DFT results

* As₂CuO₇Sr (P2₁/c): DFT (r2SCAN) CBM effective mass 36.00 m_e